Calculated properties

r²SCAN run on Mg₂HfO₄ [C2/m] finished: shear modulus = 65 GPa, Young's modulus = 169 GPa
r2SCAN+rVV10 run on NbAsO₅ [C2/c] finished: shear modulus = 145 GPa, Young's modulus = 364 GPa